Calculated properties

ThSi2-type BaGe2 (space group I41/amd)
functional: r2SCAN
ρ: 5.55 g cm⁻³
energy relative to competing phases: 49 meV per atom
crystal binding energy relative to isolated atoms: 3.85 eV per atom
total DOS at the Fermi energy: 0.37 per eV per atom
experiment: density 5.6 g/cm³ (alpha-ThSi2 type, high-pressure phase, measured density)